DFT results

ordered AlP0.75Sb0.25 [Amm2, no. 38], uniaxial strain ε = -2.4% along [100] / PBEsol / lowest optical phonon at the zone centre (negative if imaginary) 51.06 cm⁻¹ / mean lattice thermal conductivity at 300 K 27.42 W/(m K) / mean lattice thermal conductivity at 300 K with a single isotope of each element 27.72 W/(m K)
Se3 Te1 V1 W1 [P3m1, no. 156], in the NbWSe3Te lattice / rVV10 / lowest optical phonon at the zone centre (negative if imaginary) 17.65 cm⁻¹
Ba1 Br6 Ca2 [P-31m, no. 162], uniaxial strain ε = +1.2% along [0001] / PET-OMat-S (machine-learned potential) / lowest optical phonon at the zone centre (negative if imaginary) 29.15 cm⁻¹
Cu4 Sc1 Zn1 [F-43m, no. 216] / PBEsol / lowest optical phonon at the zone centre (negative if imaginary) 95.45 cm⁻¹